| crystal | case | method | remark | ΔE_mix vs. isostructural 2D HfS₂ and 2D HfSe₂ [meV per atom] |
|---|---|---|---|---|
| Hf₃Se₅S | ultrathin sheet | LDA | doubtful: it includes the strain energy of another functional's geometry | -1.681 |